Simulation summary

When slip by 1/3[-12-10] on (10-11) in Hf (P63/mmc) is calculated with LDA on r2SCAN geometries (remark: not checked against measurements), the unstable stacking-fault energy, relaxed only along the normal is 806 mJ/m². We ran LAK on r2SCAN geometries on an O atom (bonded to 3 In and 1 Zn; 3.81 Å from the defect) at an O vacancy holding two H (charge +2; as one H on metal and a hydroxyl; the missing O was bonded to 3 In; nearest metals In at 1.8 Å, In at 2.3 Å, In at 2.3 Å, In at 3.2 Å and In at 3.6 Å) in a-InGaZnO (In:Ga:Zn = 10:1:1) (remark: such values missed their lab check; a learned potential made the glass) and found that its NQCC C_Q for ¹⁷O is 1.75 MHz. We ran B3LYP-D4/C-PCM on the first intermediate in HCl-induced Ga–Sb bond rupture in water for a GaCl2(H2O)–SbH2 cluster representing GaSb (3 further explicit waters, etchant at 1 mol/L, its parts already together, a path on which the metal first binds the new group; at this point: with the bond whole and a new group other than water on the metal) and found that its Ga–Sb distance to the leaving group is 2.635 Å. We ran rev-vdW-DF2 on gaseous Cu(C7H11N2)(C5H12Si) (C7H11N2 has SMILES CC([NH-])=CC1=NCCC1, C5H12Si has SMILES C=C[Si](C)(C)C) (from the crystal with space group P21/c, 4 formula units per primitive cell) and found that its electric dipole moment is 0.55 D, its lowest harmonic vibrational frequency is 22 cm^-1, its mean Cu-N bond length is 1.902 Å and its mean Cu-C bond length is 1.985 Å.